Simulation summary

compound; symmetry; system; functional; remark; result
IrO2; P42/mnm; Ar trapped at a vacancy of O, Ar next to 3 Ir and 6 O; r²SCAN+rVV10 on rescaled r²SCAN geometries; not checked against measurements; "binding energy E_b between the vacancy and the Ar interstitial (zero-point vibrations omitted, positive if binding is favourable) 4.19 eV; zero-point-corrected vacancy binding energy E_bind of interstitial Ar (ZPE from r2SCAN, positive when binding is favorable) 4.20 eV"
Ru2Al3; I4/mmm, #139; argon trapped by the aluminum vacancy, most stable Al vacancy site, Ar with 5 Ru and 9 Al neighbors; r2SCAN; "not checked against measurements; the small cell strains the interstitial, raising its energy"; "binding energy E_b between the vacancy and the Ar interstitial (zero-point vibrations omitted, positive if binding is favourable) 5.42 eV; E_bind(Ar_i–vacancy) incl. ZPE (attraction positive) 5.43 eV"
TiC; Fm-3m, #225; argon trapped by the carbon vacancy, Ar coordinated by 6 Ti and 12 C; r²SCAN+rVV10 on rescaled r²SCAN geometries; "not checked against measurements; the lowest interstitial has a host atom off its site, which may take a high barrier to reach"; "binding energy E_b between the vacancy and the Ar interstitial (zero-point vibrations omitted, positive if binding is favourable) 4.16 eV; zero-point-corrected vacancy binding energy E_bind of interstitial Ar (ZPE from r2SCAN, positive when binding is favorable) 4.16 eV"
CoAl; Pm-3m, #221; argon trapped by the aluminum vacancy, Ar coordinated by 8 Co and 6 Al; RPBE on rescaled r²SCAN geometries; "not checked against measurements; run without spin, though r2SCAN would give the crystal moments; the small cell strains the interstitial, raising its energy"; "binding energy E_b between the vacancy and the Ar interstitial (zero-point vibrations omitted, positive if binding is favourable) 6.42 eV; zero-point-corrected vacancy binding energy E_bind of interstitial Ar (ZPE from r2SCAN, positive when binding is favorable) 6.45 eV"
TiSi2; Cmcm; Ar trapped at a vacancy of Si, the lowest of the inequivalent Si sites, Ar next to 4 Ti and 8 Si; RPBE on rescaled r²SCAN geometries; "not checked against measurements; the lowest interstitial has a host atom off its site, which may take a high barrier to reach; the small cell strains the interstitial, raising its energy; includes the vacancy's move to another kind of site"; "binding energy E_b between the vacancy and the Ar interstitial (zero-point vibrations omitted, positive if binding is favourable) 4.37 eV; zero-point-corrected vacancy binding energy E_bind of interstitial Ar (ZPE from r2SCAN, positive when binding is favorable) 4.38 eV"
IrAl; Pm-3m, #221; argon trapped by the aluminum vacancy, Ar coordinated by 8 Ir and 6 Al; RPBE on rescaled r²SCAN geometries; "not checked against measurements; the real crystal is probably full of vacancies, unlike this ideal one; the small cell strains the interstitial, raising its energy"; "binding energy E_b between the vacancy and the Ar interstitial (zero-point vibrations omitted, positive if binding is favourable) 7.01 eV; zero-point-corrected vacancy binding energy E_bind of interstitial Ar (ZPE from r2SCAN, positive when binding is favorable) 7.02 eV"